DFT results

| Compound | Symmetry | Case | Theory | Remark | Equilibrium Ea for W-vacancy-assisted diffusion from the ground-state site, W-rich [eV] | Equilibrium activation energy Q for diffusion via Si vacancies in the W-rich limit, measured from its lowest-energy site [eV] | Equilibrium activation energy Q for diffusion via W vacancies in the Si-rich limit, measured from its lowest-energy site [eV] | Equilibrium Ea for Si-vacancy-assisted diffusion from the ground-state site, Si-rich [eV] |
|---|---|---|---|---|---|---|---|---|
| tungsten silicide WSi2 | I4/mmm, No. 139 | dissolved Co, chemical potentials bounded by the elemental phases or spontaneous vacancy formation, competing compounds not considered | optB86b-vdW on r2SCAN geometries | the same calculation in r2SCAN missed its lab check; may not be converged with the cell's size; the lone guest isn't fully relaxed; this route is in doubt | 8.98 | 1.86 | 7.94 | 3.58 |